First-principles data

HISS predicts that the Cu4YZn2(101) surface (I4/mmm, #139) (7.8-Å-thick slab) (remark: doubtful: it includes the strain energy of another functional's geometry) has a surface energy γ of 1.48 J/m^2.

revTPSS gives the AgGaOS(110) surface (P21/c, #14) (9.2-Å-thick slab) (remark: doubtful: it includes the strain energy of another functional's geometry) a surface energy γ of 0.29 J/m^2.

r2SCAN gives the C2CsPtRb(11-20) surface (P3m1, #156) (11.0-Å-thick slab) a surface energy γ of 0.31 J/m^2.

PBEsol predicts that the InMnTi2(110) surface (P4/mmm, #123) (8.5-Å-thick slab) has a surface energy γ of 1.88 J/m^2.